Compound & Symmetry & Case & Method & Remark & Result \\
\hline
Zr2ZnAl(010) surface & #38 & 8.4 Å thick & DFT-PBEsol & - & density of states within about 0.2 eV of the Fermi energy 1.273 states/eV per atom \\
Ni6GaAl5 & #65 & neutral aluminum-site vacancy (site 3 of 3), relative to the pure elements, supercell of 36 atoms & optPBE-vdW & doubtful: it includes the strain energy of another functional's geometry & ΔEf 2.18 eV \\
MnFe3Co3 & R3m & (11-20) surface, 3.7 Å film & DFT-PBEsol & doubtful & E_surf 2.98 J/m² \\
CoPd & #156 & - & DFT-r2SCAN & - & cell parameter a 2.665 Å; lattice parameter c 25.48 Å \\
Bi3SeS3(010) surface & #11 & 7.7 Å thick & DFT-HSE06 & doubtful: it includes the strain energy of another functional's geometry & E_surf 0.11 J/m² \\
alpha-OsP4 & P21/c & (010) surface, 9.3 Å film & DFT-HSE06 & - & E_vac − E_CBM 4.89 eV \\
Pt5Al(10-10) surface & #189 & 4.1 Å thick & DFT-r2SCAN & - & workfunction 5.33 eV \\
CaAu6Ge2 & #123 & gold-site palladium (12-fold site), 1/24 substitution & DFT-HSE06 & - & density of states within about 0.4 eV of the Fermi energy 0.251 states/eV per atom \\
FePd2Ni6(001) surface & #12 & 10.8 Å thick & DFT-r2SCAN & - & avg. NN distance rNN 2.435 Å; slab thickness between the outermost nuclei 9.187 Å; shortest interatomic contact 2.363 Å \\
MgTe & - & (010)-cut slab, approximately 14 Å thick, with Se on the outermost Te sites & DFT-HSE06 & - & E_vac − E_CBM 3.26 eV \\
HgZn2SSe2(100) surface & #119 & 6.0 Å thick & DFT-HSE06 & - & E_vac − E_CBM 3.88 eV \\
Ti6PtSn & #200 & platinum-site zinc, 1/4 substitution & PBEsol+DMFT & - & largest long-lived d-shell local moment in the paramagnetic state 0.186 Bohr magnetons; largest unscreened (instantaneous) d-shell local moment 1.674 Bohr magnetons \\